HSE06 run on MoPt₄ (I4/m), +0.5% biaxial strain in the (001) plane finished: volume = 15.1 Å³/atom
r2SCAN run on Mg2Zn3Se5 (R3m), on the lattice of Mg2Zn3S5 finished: mean electronic relative permittivity = 5.453, long-wavelength refractive index (mean over directions) = 2.335, birefringence (extraordinary less ordinary index) = -0.033
vdW-DF-cx run on CsTl2NbSe4 (I-42m) finished: calculated smallest direct gap = 2.043 eV
optB86b-vdW run on Ta₄Mo (C2/m) finished: density of states within about 0.2 eV of the Fermi level = 1.061 states/eV per atom
optB88-vdW run on CaRh₂GeP (I4mm) finished: density of states within about 0.2 eV of the Fermi level = 0.559 states/eV per atom
PET-MAD-S 1.6 (machine-learned potential) run on W₂IrRu (Cmmm) finished: shear modulus (Hill average) = 127.1 GPa, Young's modulus (Hill average) = 329.9 GPa, Poisson's ratio (Hill average) = 0.298, longitudinal speed of sound in a polycrystal = 4.890 km/s, transverse speed of sound in a polycrystal = 2.624 km/s, elastic Debye temperature = 354.8 K
PBEsol run on MoNb₅N₆ (P6̄m2) finished: bulk modulus = 346 GPa
r2SCAN run on WPt2Ni (I4/mmm) (remark: without LO-TO splitting) finished: highest zone-center phonon frequency = 211 cm-1
PBEsol run on Pt₃CuAl₂ (P3m1), +2.4% biaxial strain in the (0001) plane (remark: without LO-TO splitting) finished: highest zone-center phonon frequency = 390 cm-1
GFN1-xTB (tight binding) run on V₄C₃ (Cmmm) (remark: without LO-TO splitting) finished: highest zone-center phonon frequency = 536 cm-1
PBEsol+DMFT run on titanium monosilicide (P2₁/m) finished: calculated band gap = 0.00 eV; vs experiment: TiSi (Pnma): band gap 0 eV (metallic, no gap)
HSE06 run on MgIn₂HfO₆ (R3) finished: lattice constant a = 5.384 Å, lattice constant c = 14.42 Å, density = 7.272 g/cm³, mean distance to the nearest neighbour = 2.068 Å, shortest distance from Mg to its first shell of neighbours = 2.071 Å, longest distance from Mg to its first shell of neighbours = 2.205 Å